Computed values

[HSEsol] tetragonal diplatinum silicide: density of states N(E) averaged over approximately EF ± 0.4 eV = 0.216 states/eV per atom
[DFT-LDA] Sn2Pb2MgS5(11-20) surface (R3m, #160), 6.0 Å thick (remark: doubtful: it includes the strain energy of another functional's geometry): surface energy = 0.7 J m⁻²
[hybrid DFT (HSE06)] SrAl2Te4 (I422), (100) surface, 12.3 Å film: E_vac − E_CBM = 3.5 eV
[DFT (r2SCAN)] TiAlCuS4 (Imma, #74), neutral titanium on the aluminum site (Ti_Al), supercell of 28 atoms: mean outward relaxation of the nearest neighbours around the defect = 0.022 Å, largest host-atom relaxation distance = 0.063 Å